compound  space group  functional  result
TaI4  P-1  r²SCAN+rVV10  mean Bader charge (Ta) 1.61 e; mean Bader charge (I) -0.40 e
AcScMoO6  P312  DFT-r2SCAN  electrons per atom (filled shells, Mo 4d) 3.3; band centre from the valence band top (filled shells, Mo 4d) -4.10 eV; electrons per atom (filled shells, O 2p) 4.8; band centre from the valence band top (filled shells, O 2p) -1.91 eV
CoNiAl2  P4/mmm  DFT-r2SCAN  states at the Fermi level per eV per atom of its element (Co 3d) 0.31; states at the Fermi level per eV per atom of its element (Ni 3d) 0.24; states at the Fermi level per eV per atom of its element (Al 3p) 0.16
CsUF5  Imma  r²SCAN+U  volume 23.9 Å³/atom